According to DFT (r2SCAN), a neutral missing Pd atom (site 2 of 4) in AlPd9Mn2 (P4/mmm) (vs. pure elements, 48 atoms/cell) has a formation energy E_f of 1.52 eV. At the PET-MAD-S 1.6 (machine-learned potential) level, a neutral missing Zn atom in Al2ZnPdSc4 (R-3m) (vs. pure elements, 32 atoms/cell) shows a formation energy E_f of 1.73 eV. According to DFT (r2SCAN), neutral Zr on the Sb site in AlZr4C2Sb (P-6m2) (vs. pure elements, 32 atoms/cell) has a formation energy E_f of 1.81 eV. At the hybrid DFT (HSE06) level, a neutral Sb vacancy (site 3 of 5) in Ga5AlPSb5 (P1) (24-atom cell, from the pure elements) (remark: doubtful: it includes the strain energy of another functional's geometry) shows a formation energy E_f of 2.86 eV.